{"compound": "AuC4Rb4Rh", "space_group": "P-3m1", "method": "GGA-PBEsol", "remark": "doubtful", "reciprocal of the direction-averaged inverse hole effective mass [m₀]": 0.828}
{"compound": "rock-salt RbBr", "space_group": "Fm-3m", "system": "at 4 GPa", "method": "revTPSS", "reciprocal of the direction-averaged inverse hole effective mass [m₀]": 1.158}
{"compound": "O4SiSn", "space_group": "Pmma", "system": "at the lattice parameters of GeSiO4", "method": "GGA-PBE", "remark": "doubtful", "reciprocal of the direction-averaged inverse hole effective mass [m₀]": 1.296}
{"compound": "CsLiO6Ta2", "space_group": "Fm-3m", "method": "GGA-PBE", "remark": "doubtful", "reciprocal of the direction-averaged inverse hole effective mass [m₀]": 1.541}
{"compound": "C2GaTa", "space_group": "P63mc", "method": "revPBE", "reciprocal of the direction-averaged inverse hole effective mass [m₀]": 3.528}
{"compound": "Al4BN6Y", "space_group": "P3m1", "method": "LDA", "remark": "doubtful", "reciprocal of the direction-averaged inverse hole effective mass [m₀]": 1.043}
{"compound": "O3SiZn", "space_group": "Imm2", "system": "(010) in-plane biaxial strain of -2%", "method": "PBEsol+D3", "reciprocal of the direction-averaged inverse hole effective mass [m₀]": 0.996}
{"compound": "O7P2Pb2", "space_group": "P21/c", "system": "(001) in-plane biaxial strain of +4.5%", "method": "GGA-PBE", "reciprocal of the direction-averaged inverse hole effective mass [m₀]": 1.597, "strain-induced change in total energy [meV atom⁻¹]": 8.894, "average in-plane normal stress (+ tensile, − compressive) [GPa]": 1.577}
{"compound": "AlGaIn2P4", "space_group": "R3m", "method": "GGA-PBE", "reciprocal of the direction-averaged inverse hole effective mass [m₀]": 0.190}
{"compound": "Y2GaVO7", "space_group": "Cm", "system": "-0.75% uniaxial strain along [010]", "method": "GGA-PBEsol", "remark": "doubtful", "reciprocal of the direction-averaged inverse hole effective mass [m₀]": 4.059}
{"compound": "KTlBr2", "space_group": "P-3m1", "method": "LDA", "reciprocal of the direction-averaged inverse hole effective mass [m₀]": 0.834, "polycrystalline shear modulus in the Voigt-Reuss-Hill approximation [GPa]": 7.78, "isotropic Young's modulus in the Voigt–Reuss–Hill (VRH) scheme [GPa]": 20.96, "stiffness matrix element C11 [GPa]": 26.73, "stiffness matrix element C12 [GPa]": 19.16}
{"compound": "AlIn3N4", "space_group": "Pm", "system": "[100] axis strained uniaxially by +2%", "method": "r²SCAN", "reciprocal of the direction-averaged inverse hole effective mass [m₀]": 0.252, "strain-induced change in total energy [meV atom⁻¹]": 3.932, "σ_uniaxial (tensile > 0) [GPa]": 4.630}